Computed values

formula; system; functional; remark; E_seg vs. substitutional solute in bulk NiAl (E_seg < 0: segregation favored) [eV]
Ni substituting for Al at the Σ7 (321)[-111] symmetric tilt grain boundary in CsCl-type NiAl; substituting for Al 0.5 Å from the boundary plane, one antisite atom per 0.92 nm²; r²SCAN; not checked against measurements; -0.34